Calculations on BCl$_3$ adsorption on AlN(0001) covered by OH on 0.75 and H$_2$O on 0.25 of the top Al atoms (not dissociated, surface concentration 1.00E14 cm-2) with HSE06-D3//r²SCAN+rVV10 (remark: not checked against measurements; the slab has an unscreened polarization field; the surface is metastable, as it has a lower form; a bond of the surface opens) yield an adsorbate binding energy E$_b$ (more negative = stronger binding) of -2.04 eV.